Computed values

Calculations on orthorhombic AlGaTe5 [Cmc2_1] with r2SCAN+rVV10 yield an energy of mixing from Ga2Te5 and Al2Te5 in the Cmc21 structure of 0.093 meV/atom.
Calculations on monoclinic PbCdSn2Te4 [C2/m] with HSE06 hybrid DFT (remark: doubtful: the gap is so narrow that the bands may be inverted) yield a hole mass (harmonic mean over directions) of 0.161 m_e.
Calculations on neutral Vac_Pb in hexagonal Zr5Pb3O [P6_3/mcm] (36-atom cell) with DFT (PBEsol) yield a density of states within about 0.4 eV of the Fermi level of 0.629 states/eV per atom.
With DFT (PBEsol), we obtain for triclinic Pd13Ni2 [P-1] a density of states within about 0.4 eV of the Fermi level of 1.577 states/eV per atom, a spin polarisation near the Fermi level of -29.56 % and a largest spin moment on one atom of 0.966 μB.
With DFT (PBEsol), we obtain for Zr_Ti in tetragonal Ti2TaSn [P4_2/mmc] (1 in 16) a density of states within about 0.4 eV of the Fermi level of 1.375 states/eV per atom.
With HSE06 hybrid DFT, we obtain for tetragonal Cr4Ru [I4/m] (remark: doubtful: it includes the strain energy of another functional's geometry) a formation energy of 0.90 eV per atom.
Calculations on Au5Ag [P-6m2] with DFT (PBEsol) (remark: doubtful) yield a density of states within about 0.4 eV of the Fermi level of 0.330 states/eV per atom.
Calculations on Se substituting for I in a sheet of SrHI (1 in 8) with DFT (PBEsol) yield a substitution energy of 2.01 eV.